Calculated properties

## monoclinic At6Pb2Sn (C2/m)
r2SCAN+rVV10 results
V_zz(Pb): -0.22 ×10²¹ V/m²
EFG asymmetry (Pb): 0.97
V_zz(Sn): 0.23 ×10²¹ V/m²
EFG asymmetry (Sn): 0.75

## Rb2Al2O(BO3)2 (P21/c)
r2SCAN results
bulk modulus B_0: 38 GPa